First-principles data

## MoPt5 (#189), neutral V_{Pt} center (next to 3 Mo and 9 Pt), in the platinum-rich limit, using a cell of 36 atoms
PET-MAD-S 1.6 (machine-learned potential) results
formation energy: 1.63 eV

## Zr3MnAl3Si2 (#189), neutral Zr_{Si} center, 27-atom supercell, referenced to the pure elements
PBEsol results
formation energy: 4.17 eV

## GaBAs2 (Fmm2), neutral As-on-Ga antisite (site 2 of 2), 32-atom cell, from the pure elements
vdW-DF results
remark: doubtful: it includes the strain energy of another functional's geometry
formation energy: 2.08 eV

## TlCdCrCl6 (P312), neutral Cl interstitial, 27-atom cell, from the pure elements
MACE-MPA-0 (machine-learned potential) results
remark: doubtful: the cell, or its vacuum, may be too small for this result
formation energy: 0.13 eV